DFT results

| Compound | Symmetry | Method | Conduction-band effective mass [m_e] |
|---|---|---|---|
| Ba3HfSn2O9 | P4/mmm | DFT (PBEsol) | 0.25 |